Calculated properties

Formula; Space group; Functional; Result
NbRu₆In₅; Cmmm, No. 65; r²SCAN; average interband ε₂ between 800 and 2500 nm 19
KNa3RuO5; C2/m; r²SCAN; "absolute value of the nuclear quadrupole coupling constant of ruthenium 324 MHz; max. NQR freq. (Ru) 97.0 MHz"